Sc3Ru3Ge2Si (P-62m), (10-10) surface, 17.9 Å film by HSE06 (remark: doubtful: it includes the strain energy of another functional's geometry) => E_surf 2.15 J/m^2
Au2In3PtY3 (P-62m) by MACE-MPA-0 (machine-learned potential) => formation energy -0.85 eV atom⁻¹
C2MoTi (R-3m), (10-10) face, film thickness 4.4 Å by N12-SX (remark: doubtful: it includes the strain energy of another functional's geometry) => E_surf 3.90 J/m^2
AlN3Ti4 (P63/mmc), Au substituting for Al, dopant: Au, 25% by PBEsol (remark: doubtful) => net spin magnetic moment per cell 0.363 μB, highest spin moment of any atom 0.043 μB